{"compound": "the second intermediate in the aqueous cleavage of the Si-N bond of Si(NH2)3-N(SiH3)2 (a cluster model of silicon nitride) by HF2⁻ with NH4⁺", "system": "3 further explicit waters, etchant at 1 mol/L, its parts already together, associative path; at this point: adduct", "method": "ωB97M-V/SMD//B3LYP-D4", "Si-F Wiberg bond order (new bond)": 0.57}